{"compound": "Hf0.5Zr0.5O2:La,Sc (P21/c monoclinic), La on 6.25% and Sc on 6.25% of cation sites, compensating vacancies on 3.12% of O sites", "system": "fully relaxed Hf14Zr14La2Sc2O62 supercell, one special quasi-random structure", "method": "r²SCAN+rVV10", "orientationally averaged static dielectric constant, clamped cell": 19.5, "smallest principal static relative permittivity, strain-clamped": 17.0, "intermediate principal low-frequency dielectric constant at constant strain, ionic plus electronic": 19.8, "largest principal static dielectric constant at fixed strain": 21.8}